{"compound": "O at an interstitial site near the interface between (1-100)-oriented 4H-SiC and its SiO2 overlayer", "system": "0.0 Å into the 4H-SiC from interface 2, bonded to 2 Si at charge +1, bonded to 2 Si at charge -2", "method": "HISS", "remark": "one site in one model; the defect moves or rebonds away from this site; the same calculation in HSE06 missed its lab check", "E_t − E_v (0/-2), 4H-SiC [eV]": 3.13}